Calculated properties

compound  case  theory  remark  result
Nb(110) with 4.9 Cl per nm² on its terrace  etch step *NbO + *Cl → NbOCl(g) (the Nb is an adatom, and takes Cl from the terrace), 1.23 nm² cell  r2SCAN+rVV10  not checked against measurements; the open-shell product is less sure; the saddle may be that of another motion  overall barrier height with desorption, max(Ej − Ei) for state j after state i 5.74 eV
vapor-phase conversion of PtCl₂(CO) into Pt(NH₂)₂Cl₂(CO) via N₂H₄ oxidative addition  -  PBE0-D3(BJ)//ωB97X-D3(BJ)  the same calculation in ωB97M-V missed its lab check on transition metals' reaction enthalpies  molar reaction enthalpy ΔrH at T = 298 K -25.6 kJ/mol
O₂ on a-SiO₂ with 4.1 F per nm²  undissociated, 0.69 molecules/nm²  ωB97M-V//r2SCAN+rVV10  not checked against measurements; one small patch, and a learned potential made the glass; the surface is metastable, as it has a lower form  binding energy to the surface (negative if bound) -0.20 eV
o-HfO₂ (Pca2₁, polar)  (001)-oriented film, ε = -1% (biaxial), monodomain, x1 along the long cell axis, x3 along P referenced to fluorite  DFT (PBEsol)  not checked against measurements  stress-form piezoelectric constant (e33) -1.05 C/m2; stress-form piezoelectric constant (e31) -1.16 C/m2; stress-form piezoelectric constant (e32) -1.38 C/m2; stress-form piezoelectric constant (e15) -0.12 C/m2; stress-form piezoelectric constant (e24) 0.75 C/m2
clean GaN (10-10)  neutral Sc atom on Ga's site, 1.32 nm² simulation cell  r2SCAN+rVV10  -  Bader charge of the Sc atom (in the top atomic layer) 1.87 e; Bader charge of the Sc atom (in the second atomic layer) 1.89 e; Bader charge of the Sc atom (in the third atomic layer) 1.89 e; Bader charge of the Sc atom (in the fourth atomic layer) 1.90 e; Bader charge of the Sc atom (in the sixth atomic layer) 1.90 e
interstitial H in amorphous In-Ga oxide (In:Ga = 3:1)  charge +1, as a hydroxyl whose O is bonded to In at 2.22 Å, In at 2.42 Å, In at 2.46 Å, with the next O 2.58 Å from H  DFT (r2SCAN)  a learned potential made the glass; this method's wavenumbers just missed their lab check  harmonic O-H stretching frequency 3644 1/cm; O–H distance 0.973 Å; Bader charge of H 0.59 e
amorphous-phase InGaZnO₄  Zn atom (bonded to 4 O and 1 H; to 4 O without the defect; 1.83 Å from the defect) at interstitial H (charge -1; as H on metal; nearest metals Ga at 1.6 Å, Zn at 1.8 Å, Ga at 2.9 Å, In at 3.0 Å and Ga at 3.2 Å)  DFT (r2SCAN)  such values missed their lab check; a learned potential made the glass; usually not the lowest form at this charge; the sign means little, as η is near 1  electric quadrupole interaction constant C_Q(⁶⁷Zn) -19.3 MHz; quadrupolar asymmetry parameter ηQ 0.99
the reaction CHCHCCHO* + O* → CHCHCCO* + OH* on Ir(111)  -  rev-vdW-DF2  this method missed its lab check  ΔE‡ from the separately adsorbed reactants 1.91 eV